Calculated properties

Task: estimate the r2SCAN+rVV10 result for the reaction C2H5* + H* → C2H6(g) (recombinative desorption) at two bonded surface atoms (Al-C2H5 and N-H) on otherwise clean AlN(11-20) (1.07 nm² cell).
Answer: change in the cell's outward dipole (at the transition state, from the surface before the step) 0.12 e Å and change in the cell's outward dipole (after the step, with any gaseous product gone, from the surface before the step) 0.09 e Å

Q: What does PBEsol on r2SCAN geometries give for diffusion of interstitial Re in vanadium(III) nitride (P-6m2) (remark: not checked against measurements; a lower path may be missing)?
A: The migration barrier (in all three dimensions) is 2.68 eV and the solution energy at the highest saddle (against bulk Re) is 14.29 eV.

Task: estimate the RPBE//rev-vdW-DF2 result for the reaction SiCl4* → SiCl3* + Cl* on Ru/Si-terminated CsCl-type RuSi(110) precovered with 12.3 F per nm² (0.97 nm² cell) (remark: the layer has a lower arrangement that the search missed; the surface itself rearranges; counts from the reactant's rearranged layer; the top may be too high, as its layer is in a higher form than the reactant's; may include a further rebuilding of the surface; only an estimate, as no saddle converged; DFT didn't follow the whole path).
Answer: energy of the transition state relative to the gas-phase reactant 5.50 eV

Task: estimate the HSE06 hybrid DFT result for Ca on Ti's site in tetragonal BaTiO3 (P4mm) (with the pure elements as reservoirs) (remark: the perfect host is probably unstable at 0 K; a hybrid suits this metal reservoir poorly; not checked against measurements).
Answer: formation energy with Fermi level in mid gap 3.52 eV, most stable charge with Fermi level in mid gap -2 e, formation energy with Fermi level at valence band top (charge 0) 5.86 eV and formation energy with Fermi level at valence band top (charge -2) 6.86 eV

Q: What does r2SCAN meta-GGA give for an In atom (with a share of the trapped electrons; neighbours O at 2.10, 2.17, 2.20, 2.24 and 2.32 Å; nearest metal In at 2.86 Å; 1.98 Å from the defect) at an O vacancy with one H 2.6 Å away (charge -1; as H on metal; the missing O was bonded to 2 In and 2 Zn; the metals nearest to the vacant site are In at 1.6 Å, In at 2.0 Å, Zn at 2.2 Å, Zn at 2.3 Å and Ga at 3.4 Å) in amorphous InGaZnO4 of low density (5.24 g/cm³) (remark: such values missed their lab check, which had only other elements; a learned potential made the glass; metals trap two of the electrons, and in HSE06 such forms are almost never as stable as charge +1)?
A: The quadrupole coupling C_Q of ¹¹⁵In is 178 MHz and the field-gradient asymmetry η is 0.77.

Q: What does optB88-vdW//rev-vdW-DF2 give for the WF6 adsorbate on a tetragonal WSi2(112) slab with Si termination and a pre-existing W adlayer of 18.5 atoms nm⁻² (slab cell with a surface area of 1.24 nm²) (remark: the same calculation in rev-vdW-DF2 missed its lab check on clean surfaces; an adsorbed state may be short-lived; it may split as it lands; the layer is metastable)?
A: The adsorption energy (negative if bound) is -4.68 eV.

Task: estimate the ωB97X-D3(BJ) result for the reactant complex of the gas-phase ligand exchange Ni(acac)2 + Al(CH3)2Cl → Ni(acac)Cl + Al(acac)(CH3)2 (triplet; acac: acetylacetonate).
Answer: Ni-C distance (additional bond between the two reactants) 2.40 Å, Ni-C Mayer bond order (additional bond between the two reactants) 0.28, total Hirshfeld charge on the first reactant's atoms 0.23 e and net spin population on the first reactant's atoms 1.95

Q: What does r2SCAN meta-GGA give for an O atom (bonded to 1 In and 2 Ga; 2.98 Å from the defect) at interstitial H (charge -1; as H on metal; nearest metals Ga at 1.5 Å, Ga at 2.6 Å, Ga at 2.7 Å, In at 2.8 Å and Ga at 3.1 Å) in amorphous indium gallium oxide with an atomic In:Ga ratio of 1:5 (remark: such values missed their lab check; a learned potential made the glass; usually not the lowest form at this charge; includes a lasting rearrangement of the glass; the sign means little, as η is near 1)?
A: The quadrupole coupling C_Q of ¹⁷O is 2.73 MHz and the field-gradient asymmetry η is 0.95.

Q: What does r2SCAN molecular dynamics give for a struck W lattice atom in tungsten(IV) selenide (2H polytype, 6-fold Se-coordinated, 150-atom supercell at 0 K, r2SCAN+rVV10 lattice constants, recoil ~3° off a bond axis, pointing away from that neighbour, 42° from the nearest bond direction, 47° from the c axis, impact parameter 1.4 Å to the Se atom 3.9 Å ahead, single trajectory at a 24.8 eV recoil)?
A: The distance of the struck atom from its site (at 9.71 fs) is 0.49 Å, the distance of the struck atom from its site (at 14.47 fs) is 0.71 Å, the distance of the struck atom from its site (at 19.65 fs) is 0.93 Å, the distance of the struck atom from its site (at 28.6 fs) is 1.25 Å, the distance of the struck atom from its site (at 42.31 fs) is 1.67 Å and the distance of the struck atom from its site (at 64.35 fs) is 2.21 Å.

Task: estimate the r2SCAN on r2SCAN+rVV10 geometries result for an O atom (in a molecule with no bond to the surface; bonded to H and C; donating an H bond to O) of intact adsorbed EtCOOH on hydroxyl-terminated α-Al2O3(0001) at a bridging OH coverage of 15.3 nm⁻² (surface coverage 0.73 nm⁻²).
Answer: Bader charge of O (ground state) -1.29 e, Bader charge of O (with the core hole, counting its charge) -0.74 e and adsorbate's gain of Bader electrons with the core hole (which overstates the charge transfer) 0.12

Task: estimate the r2SCAN+rVV10 result for ML TaOI2 (structure type: NbOI2) (with no polar displacement, on the polar form's lattice) (remark: not checked against measurements; it has no polar well).
Answer: energy relative to the polar form 0.0 meV per 8-atom cell

Q: What does r2SCAN on HSE06 geometries give for substitutional Au on the Hf site in ordered Hf0.5Zr0.5O2 (Pc) (polar orthorhombic phase, Hf and Zr in alternate (001) planes, charge 0, spin 1/2, about C1 symmetry, nucleus: O with 2 Hf at 2.04 to 2.12 Å and 1 Zr at 2.16 Å, 2.52 Å from the atom with the most spin) (remark: in a test radical the isotropic part was over 25% off the all-electron value)?
A: The isotropic ¹⁷O hyperfine coupling a is -13.4 MHz and the axial ¹⁷O hyperfine coupling b (A∥ = a + 2b) is -10.1 MHz.

Q: What does HSE06 hybrid DFT give for In on P's site near the interface of Al2O3 on In-terminated InP(001) (1.1 Å into the InP from interface 2, the lower cation-terminated (001) face of InP against Al2O3, at a site bonded to 4 In) (remark: one site in one model; a metastable level; includes a wider rearrangement of the stack; this method missed its lab check)?
A: The transition level above valence band of InP (+1/0) is 0.80 eV, the transition level below conduction band of InP (+1/0) is 0.52 eV, the transition level above valence band of amorphous Al2O3 (+1/0) is 2.10 eV and the transition level below conduction band of amorphous Al2O3 (+1/0) is 3.33 eV.

Task: estimate the r2SCAN with HSE06 band edges result for substitutional Nb on the Mg site in ordered Mg0.25Zn0.75Se (P-43m) (atomically ordered alloy).
Answer: zero phonon line (electron capture at charge +2) 1.91 eV, relaxation energy (electron capture at charge +2) 0.29 eV, mean phonon energy (electron capture at charge +2) 23 meV, lower bound on the Huang Rhys factor (electron capture at charge +2) 12.6, classical barrier to nonradiative capture (electron capture at charge +2) 2.23 eV and emission width at 300 K (electron capture at charge +2) 0.30 eV

Task: estimate the optB88-vdW//rev-vdW-DF2 result for Al(CH3)2Cl* → Al(CH3)2* + Cl* on Al-precovered Al/Co-terminated CoAl(110) (14.3 Al/nm²) (slab cell with a surface area of 0.91 nm²) (remark: the same calculation in rev-vdW-DF2 missed its lab check on clean surfaces' barriers; the clean surface's value is doubtful; further bonds break past the saddle).
Answer: energy of the transition state less that on the clean surface, both relative to the gas 0.09 eV

Task: estimate the HSE06 ΔSCF on r2SCAN geometries result for a Zn atom (neighbours O at 1.90, 1.93, 1.98 and 2.43 Å; nearest metal Zn at 2.82 Å; 3.81 Å from the defect) at an O vacancy (charge +2; the missing O was bonded to 2 Ga and 1 Zn; nearest metals Ga at 1.4 Å, Zn at 2.2 Å, Ga at 2.5 Å, Zn at 2.7 Å and Zn at 2.8 Å) in amorphous In-Ga-Zn oxide (In:Ga:Zn = 2:1:3) (remark: not checked against measurements; a learned potential made the glass; includes a lasting rearrangement of the glass; without the cell's charged background, about 0.2 eV higher per unit of positive charge).
Answer: core-level Zn 2p binding-energy shift (relative to its element's mean in the defect-free film) 0.54 eV